DFT results

formula; method; remark; segregation energy referenced to the solute's lowest-energy site in bulk Rh (negative values favor segregation) [eV]
Mo diffusion along the Σ3 (112)[1-10] symmetric tilt grain boundary in fcc Rh; RPBE; the same calculation in r2SCAN missed its lab check; -0.06